DFT results

* CsVCl6 (F-43m), (110) surface, 7.1 Å film: SevenNet-l3i5 (machine-learned potential) specific surface energy 0.0 J m-2
* MnP-type IrSi (Pnma), (010) facet, 8.1 Å film: DFT-PBEsol specific surface energy 2.2 J m-2
* La3Sb2S (P-3m1), (10-10) surface, 15.3 Å film: BEEF-vdW (remark: doubtful: it includes the strain energy of another functional's geometry) specific surface energy 1.2 J m-2
* tetragonal GaKPo$_{2}$ (I4/mcm), (101) facet, 5.5 Å film: DFT-PBEsol specific surface energy 0.2 J m-2